At the DFT (PBE) level, trigonal SiSn in P3m1 (ε_biax = -1.5% in the (0001) plane) shows an electronic density of states near the Fermi level (within about 0.2 eV) of 0.188 states/eV per atom, a strain energy of 3.599 meV per atom and a mean biaxial stress (tension positive) of -1.515 GPa.
According to DFT-LDA, Cd2ZnS2Se in I-4m2 (+1% biaxial strain in the (001) plane, other dimensions held) has a strain energy of 2.075 meV per atom and a mean biaxial stress (tension positive) of 1.395 GPa.
At the HSE06@PBE level, tetragonal ZrHf3S8 in P-4m2 shows a theoretical bandgap energy of 1.60 eV.
According to DFT (PBEsol), rhombohedral Nb3W in R-3m has an electronic density of states near the Fermi level (within about 0.2 eV) of 1.088 states/eV per atom and a Fermi velocity averaged over the Fermi surface of 5.714 10⁵ m/s.
At the HSE06 hybrid DFT level, orthorhombic MoW2S9 in Cmmm shows a theoretical bandgap energy of 0.00 eV.
At the DFT (PBEsol) level, orthorhombic AuLiO in Fddd shows a harmonic mean of the directional hole effective masses of 0.329 m_e.
According to PBE+U, cubic GdNaK2Cl6 in Fm-3m has a cell volume per atom of 31.4 Å^3/atom.
According to DFT (PBE), orthorhombic SnGeO4 in Pmmm has an average electron effective mass of 0.16 m_e.
At the r2SCAN meta-GGA level, TaCrAlC in P-3m1 (at 20 GPa) shows an electronic density of states near the Fermi level (within about 0.2 eV) of 0.326 states/eV per atom.
At the r2SCAN meta-GGA level, Ga2CdO4 spinel (remark: doubtful: it includes the strain energy of another functional's geometry) shows a ΔHf of -1.88 eV atom⁻¹. In experiments on it, the formation enthalpy is -1355 kJ/mol (298 K).
According to DFT (PBE), orthorhombic NiPtSi2 in Pmc21 has a cell volume per atom of 13.8 Å^3/atom.
At the r2SCAN meta-GGA level, orthorhombic Mo2W in Fmmm (remark: without LO-TO splitting) shows a highest Γ-point phonon frequency of 240 cm⁻¹.